Calculated properties

cubic calcium fluoride, +1% biaxial strain parallel to (001) | DFT (PBE) | energy relative to the unstrained cell: 1.051 meV/atom | mean in-plane stress, positive in tension: 1.679 GPa
ordered Hf$_{0.5}$Ti$_{0.5}$Si (Pmc2$_{1}$), +1.5% biaxial strain parallel to (001) | PET-OMat-S (machine-learned potential) | energy relative to the unstrained cell: 5.802 meV/atom | mean in-plane stress, positive in tension: 3.799 GPa
MgZnO2 (Pmn21), +2% uniaxial strain along [010] | rigid-ion Morse (force field) | energy relative to the unstrained cell: 0.345 meV/atom | uniaxial stress, positive in tension: 0.498 GPa
InAl4P2As3 (R3m), +2% uniaxial strain along [0001] | GFN1-xTB (tight binding) | energy relative to the unstrained cell: 2.815 meV/atom | uniaxial stress, positive in tension: 2.010 GPa